First-principles data

DFT-r2SCAN gives an In atom (bonded to 6 O at 2.14 to 2.26 Å) in amorphous oxide of In and Zn in the atomic ratio 5:1 (sample 7, generated by quenching, no defect introduced) (remark: such values missed their lab check, which had only other elements; a learned potential made the glass) a C_Q(¹¹⁵In) of 99 MHz and an EFG tensor asymmetry of 0.52.
HSE06 on r²SCAN geometries predicts that an In atom (bonded to 6 O at 2.09 to 2.33 Å) in amorphous oxide of In and Ga in the atomic ratio 3:1 (sample 7, generated by quenching, no defect introduced) (remark: such values missed their lab check, which had only other elements; a learned potential made the glass; the sign means little, as η is near 1) has a C_Q(¹¹⁵In) of 195 MHz.
HSE06 on r²SCAN geometries predicts that an In atom (with a share of the trapped electrons; neighbours O at 2.11, 2.13, 2.13 and 2.23 Å; nearest metal In at 3.07 Å; 2.0 Å from the defect) at an O vacancy (charge 0; the missing O was bonded to 3 In; nearest metals In at 1.6 Å, In at 2.0 Å, In at 2.1 Å, Zn at 3.6 Å and Zn at 3.6 Å) in amorphous oxide of In and Zn in the atomic ratio 2:1 (remark: such values missed their lab check, which had only other elements; a learned potential made the glass) has a C_Q(¹¹⁵In) of -117 MHz and an EFG tensor asymmetry of 0.46.
DFT-r2SCAN predicts that an In atom (neighbours O at 2.14, 2.15, 2.15, 2.32 and 2.55 Å; H at 1.74 Å; nearest metal Ga at 3.24 Å; 1.74 Å from the defect) at interstitial H (charge -1; as H on metal; nearest metals In at 1.7 Å, In at 2.7 Å, In at 2.9 Å, In at 3.3 Å and In at 3.4 Å) in amorphous oxide of In and Ga in the atomic ratio 2:1 (remark: such values missed their lab check, which had only other elements; a learned potential made the glass; usually not the lowest form at this charge; includes a lasting rearrangement of the glass) has a C_Q(¹¹⁵In) of -388 MHz and an EFG tensor asymmetry of 0.53.